tetragonal Ga2MgTe4 [No. 111] by MS2 → volume 32 A^3/atom
KGeO3 [P4mm] by HSE06 → frequency of the lowest Γ-point optical mode (negative values denote imaginary frequencies) 118.7 1/cm
orthorhombic Al2GaSb3 [No. 36] by PBEsol → volume 29 A^3/atom
tetragonal Bi2Ca5O2 [No. 123] by HISS+SOC → single-crystal elastic constant C33 110.7 GPa, single-crystal elastic constant C44 36.30 GPa, highest phonon frequency at q = 0 for the cell used in the calculation 451.3 1/cm, Voigt-Reuss-Hill Poisson ratio ν_VRH 0.235, longitudinal wave speed c_L in a polycrystal 4.541 km s⁻¹, transverse acoustic velocity v_T in polycrystalline form 2.672 km s⁻¹